DFT results

amorphous SiO<sub>2</sub> surface model (OH coverage = 4.1 nm⁻²), band of the antisymmetric C-H stretch of CH3 bonded to N (the 2nd highest in wavenumber of 3 such; one mode per cell) at the reacting site after the step O-H* + O-Hf(C5H5)(NMe2)2* → (O)2Hf(C5H5)(NMe2)* + HNMe2 (earlier: HfCp(NMe2)3 binds at O-H and loses NMe2 as HNMe2), 1.5 nm² cell; rev-vdW-DF2 (remark: not checked against measurements; one small patch, and a learned potential made the glass; the product may have lower forms); surface-normal component of the infrared intensity per cell 5.6 km/mol
Si(001)-(2×1) surface terminated with hydrogen except at the reaction site, band of the Ge-H stretch of GeH2 bonded to two Si (the lower in wavenumber of 2 such; one mode per cell) at the reacting site before the step Cl* + H* → HCl(g) (with one atom from each of two neighbouring top atoms that aren't dimerised (GeH-Cl and GeH-H); each site atom also has an outer H), 2.4 nm² cell; rev-vdW-DF2 (remark: not checked against measurements); surface-normal component of the infrared intensity per cell 3.4 km/mol